Formula  Symmetry  System  Functional  Remark  Result
Ta3WMo8  Immm  (001) surface, 14.3 Å thick film  PET-OMat-S (machine-learned potential)  -  E_surf 3.39 J m⁻²
Ta3B2As  P63/mmc  neutral Ta interstitial, 36-atom cell  PBEsol  -  mean density of states in a window of roughly ±0.4 eV centred on EF 0.296 states/eV per atom
Al3Sc6InGa2N12  P-1  -  r2SCAN+rVV10  doubtful  conduction-band effective mass 0.47 m₀
Nb4VGe3  I4/mcm  -  PBEsol  without LO-TO splitting  highest optical phonon frequency at Γ 331 cm^-1
Nb4AgAu3In4  Imm2  -  PET-OMat-S (machine-learned potential)  -  aggregate shear-wave velocity VS 1.930 km s⁻¹; elastic-constant Debye temperature TD 240.7 K
Co4PdNi3  C2/m  -  PBEsol  -  mean density of states in a window of roughly ±0.2 eV centred on EF 1.125 states/eV per atom; spin polarization P close to the Fermi level -71.06 %; Voigt–Reuss–Hill shear modulus 105.5 GPa; VRH Young's modulus 274.5 GPa; largest single-site spin moment (m_max) 1.741 Bohr magnetons; VRH Poisson's ratio 0.300
YPt2GaGe  P4/nmm  (100) surface, 6.2 Å film  HISS  -  E_vac − EF 4.18 eV
MnAuZn6  P4/mmm  Pd substituting for Au, 1 in 4  vdW-DF-cx  -  mean density of states in a window of roughly ±0.4 eV centred on EF 0.343 states/eV per atom; spin polarization P close to the Fermi level -19.83 %; cell spin magnetic moment 12.44 Bohr magnetons; largest single-site spin moment (m_max) 3.093 Bohr magnetons